Calculated properties

According to PET-OMat-S (machine-learned potential), Y2ZrP3 (space group No. 139) ((001) biaxial strain, ε = -0.5%) has a frequency of the lowest Γ-point optical mode (negative values denote imaginary frequencies) of 100.9 cm^-1.
According to DFT-PBEsol, WTiC (space group No. 164) has a frequency of the lowest Γ-point optical mode (negative values denote imaginary frequencies) of 71.56 cm^-1.
According to DFT-PBEsol, stannite copper zinc germanium selenide (space group No. 121) ((001) biaxial strain, ε = +1%) has a frequency of the lowest Γ-point optical mode (negative values denote imaginary frequencies) of 59.53 cm^-1.
According to PET-OMat-S (machine-learned potential), Ti3SeS (space group No. 63) (using the Zr3SeS cell parameters) has a frequency of the lowest Γ-point optical mode (negative values denote imaginary frequencies) of 45.10 cm^-1.
According to SevenNet-0+D3(BJ) (machine-learned potential), PbBrI (space group No. 166) has a frequency of the lowest Γ-point optical mode (negative values denote imaginary frequencies) of 15.34 cm^-1.
According to HSE12, Ir3Mg (space group No. 65) has a frequency of the lowest Γ-point optical mode (negative values denote imaginary frequencies) of 42.37 cm^-1.
According to DFT-r2SCAN, Co2HfGa (space group P4/mmm) (-3% biaxial strain in the (001) plane) has a frequency of the lowest Γ-point optical mode (negative values denote imaginary frequencies) of 110.0 cm^-1.
At the DFT-PBEsol level, GaInAsSb (space group No. 156) shows a frequency of the lowest Γ-point optical mode (negative values denote imaginary frequencies) of 25.60 cm^-1.
At the DFT-PBEsol level, HfPtGa (space group P-6m2) shows a frequency of the lowest Γ-point optical mode (negative values denote imaginary frequencies) of 93.72 cm^-1.
At the DFT-r2SCAN level, In2Al2PSb3 (space group No. 156) shows a frequency of the lowest Γ-point optical mode (negative values denote imaginary frequencies) of 33.99 cm^-1.
According to MACE-MPA-0 (machine-learned potential), MgRhCuZn (space group No. 47) has a frequency of the lowest Γ-point optical mode (negative values denote imaginary frequencies) of 121.2 cm^-1.
According to PET-OMAD-S (machine-learned potential), B19 MoRh (+2.4% uniaxial deformation along [010], cell otherwise fixed) has a frequency of the lowest Γ-point optical mode (negative values denote imaginary frequencies) of 95.14 cm^-1.
At the DFT-PBEsol level, In3GaSbPAs2 (space group No. 8) shows a frequency of the lowest Γ-point optical mode (negative values denote imaginary frequencies) of 34.06 cm^-1.
At the DFT-r2SCAN level, YInAl2N4 (space group No. 82) ((001) biaxial strain, ε = +4.5%) shows a frequency of the lowest Γ-point optical mode (negative values denote imaginary frequencies) of 170.5 cm^-1.
At the DFT-PBEsol level, ordered Zr0.5Ti0.5O2 (space group No. 26) shows a frequency of the lowest Γ-point optical mode (negative values denote imaginary frequencies) of 33.26 cm^-1, an average lattice thermal conductivity at 300 K of 3.128 W/(m K) and an isotopically pure lattice thermal conductivity κ_pure at 300 K, averaged over x, y and z of 3.133 W/(m K).
At the MACE-MPA-0 (machine-learned potential) level, Ta4SbC2As (space group No. 187) shows a frequency of the lowest Γ-point optical mode (negative values denote imaginary frequencies) of 51.13 cm^-1.
At the DFT-HSE06 level, BaRhCoSb2 (space group No. 119) shows a frequency of the lowest Γ-point optical mode (negative values denote imaginary frequencies) of 54.26 cm^-1.
At the DFT-r2SCAN level, ordered Sn0.125Si0.875 (space group No. 25) shows a frequency of the lowest Γ-point optical mode (negative values denote imaginary frequencies) of 87.69 cm^-1.
According to DFT-HSE06, TaPt2 (space group No. 71) (pressure: 6 GPa) has a frequency of the lowest Γ-point optical mode (negative values denote imaginary frequencies) of 115.6 cm^-1.
According to r2SCAN+D3(BJ)-ATM, MgSc2SiN4 (space group No. 121) has a frequency of the lowest Γ-point optical mode (negative values denote imaginary frequencies) of 256.3 cm^-1, a relative permittivity ε_r (electronic contribution, averaged over directions) of 5.359, an orientationally averaged refractive index in the long-wavelength limit of 2.315 and a birefringence (n_e − n_o) of 0.033.
At the DFT (LDA) level, ScTiNi4Al2 (space group No. 123) shows a frequency of the lowest Γ-point optical mode (negative values denote imaginary frequencies) of 116.3 cm^-1.
At the EAM (force field) level, Ta2Mo3 (space group No. 139) shows a frequency of the lowest Γ-point optical mode (negative values denote imaginary frequencies) of 91.35 cm^-1.
According to DFT-r2SCAN, Ga2Sb (space group No. 194) (+2.4% uniaxial deformation along [0001], cell otherwise fixed) has a frequency of the lowest Γ-point optical mode (negative values denote imaginary frequencies) of -71.93 cm^-1.
At the PET-OMAD-S (machine-learned potential) level, BaCu2HfS4 (space group No. 23) shows a frequency of the lowest Γ-point optical mode (negative values denote imaginary frequencies) of -43.29 cm^-1.